TiN(001)/a-HfO2/TiN(001) stack with 5.2 extra O atoms per nm², F on N's site (in the electrode's outer plane; nearest its centre are F at 0.0 Å, Ti at 2.2 Å and Ti at 2.2 Å) in a stack by PBEsol on r²SCAN geometries (remark: atoms' shifts narrowly missed their lab check; one small model of the interface; the stack has a lower, rebuilt form; includes a wider rearrangement of the stack; atoms move off their sites) → defect-induced initial-state Hf 4f CLS of a single atom at 3.0 Å from the centre of the defect 0.10 eV, defect-induced initial-state O 1s CLS of a single atom at 3.1 Å from the centre of the defect 0.25 eV